Simulation summary

[r2SCAN+U] GaFe8Zn3O16 (#6): net magnetic moment μ = 0.0 Bohr magnetons per atom